First-principles data

When a Ga–Hf defect pair (Ga$_\text{Al}$–Hf$_\text{Al}$) in α-Al$_2$O$_3$ (R$\bar{3}$c) (charge 0, spin 1/2, about C3 symmetry, nucleus: O with 3 Al at 1.85 to 2.00 Å and 1 Ga at 1.87 Å, 1.87 Å from the atom with the most spin, mean of 3 alike) is calculated with DD-PBE0 on HSE06 geometries (remark: this charge is never the stable one), the ¹⁷O hyperfine coupling (A$_{xx}$ + A$_{yy}$ + A$_{zz}$)/3 is -34.0 MHz, the anisotropic part b of the ¹⁷O hyperfine interaction (A∥ = a$_{iso}$ + 2b) is -4.50 MHz, the eQV_zz/h at the ¹⁷O nucleus is 2.64 MHz and the Voronoi spin population of the atom is 0.027 electrons.